DFT results

subsurface interstitial H under the Al-terminated γ-TiAl(110) surface, indices of the four-atom cell, 1.5 H atoms/nm², most stable site 2.15 to 4.3 Å deep | rev-vdW-DF2 | wavenumber ν̃ of the lowest of three localised hydrogen vibrations in a static lattice 1020 cm-1 | H vibrational frequency (second highest of three modes, frozen lattice) 1226 cm-1 | wavenumber ν̃ of the highest of three localised hydrogen vibrations in a static lattice 1602 cm-1
the transition state for diffusion of H into the Al/Rh-terminated RhAl(110) surface, the most weakly bound atom of an adsorbed layer of 10.6 H atoms/nm² (8 per cell), with the others left on the surface, between its most stable site up to 2.15 Å deep and that 2.15 to 4.3 Å deep | rev-vdW-DF2 | H local-mode frequency, lower of two normal to the migration path, host frozen 1422 cm-1 | ν_⊥(H) (higher of two modes perpendicular to the path, fixed host) 1474 cm-1
an extra H atom in amorphous WN, in one cell, at the most stable site, with nearby atoms N 1.03, N 2.32, N 2.38 Å away | r²SCAN (remark: a learned potential made the glass) | wavenumber of the lowest of three localised hydrogen modes in a rigid host 915 cm-1 | second-highest of the three vibrational frequencies of H in the frozen host 1011 cm-1 | wavenumber of the highest of three localised hydrogen modes in a rigid host 3255 cm-1
subsurface interstitial H under the stepped Ru(10-15) surface, 1.0 H atoms/nm², most stable site up to 2.15 Å deep | rev-vdW-DF2 | wavenumber ν̃ of the lowest of three localised hydrogen vibrations in a static lattice 764 cm-1 | H vibrational frequency (second highest of three modes, frozen lattice) 817 cm-1 | wavenumber ν̃ of the highest of three localised hydrogen vibrations in a static lattice 965 cm-1
subsurface H interstitial in Rh(111), H areal density 1.8 nm⁻², energetically preferred site between 2.15 and 4.3 Å deep | rev-vdW-DF2 | wavenumber ν̃ of the lowest of three localised hydrogen vibrations in a static lattice 609 cm-1 | H vibrational frequency (second highest of three modes, frozen lattice) 614 cm-1 | wavenumber ν̃ of the highest of three localised hydrogen vibrations in a static lattice 616 cm-1
interstitial H in the subsurface of Co/Si-terminated CoSi(100), H areal density 1.3 nm⁻², energetically preferred site between 2.15 and 4.3 Å deep | rev-vdW-DF2 | wavenumber ν̃ of the lowest of three localised hydrogen vibrations in a static lattice 990 cm-1 | H vibrational frequency (second highest of three modes, frozen lattice) 1114 cm-1 | wavenumber ν̃ of the highest of three localised hydrogen vibrations in a static lattice 1228 cm-1
Al-terminated θ-CuAl2(001) with subsurface interstitial H, weakest-bound H at 9.6 atoms/nm² (7/cell), most stable subsurface site at depth ≤ 2.15 Å, others still adsorbed | rev-vdW-DF2 | wavenumber ν̃ of the lowest of three localised hydrogen vibrations in a static lattice 569 cm-1 | H vibrational frequency (second highest of three modes, frozen lattice) 898 cm-1 | wavenumber ν̃ of the highest of three localised hydrogen vibrations in a static lattice 1630 cm-1
TS geometry for migration of atomic hydrogen into the CoSi2(111) surface terminated by Si, θ_H = 10.1 nm⁻² (5 atoms/cell), least-bound adatom between its lowest on-surface minimum and its lowest subsurface minimum at depth ≤ 2.58 Å, rest of the adlayer still adsorbed | rev-vdW-DF2 (remark: rough, as the saddle is mainly a motion of other atoms; the saddle leads to a state with another adatom moved) | H local-mode frequency, lower of two normal to the migration path, host frozen 671 cm-1 | ν_⊥(H) (higher of two modes perpendicular to the path, fixed host) 1841 cm-1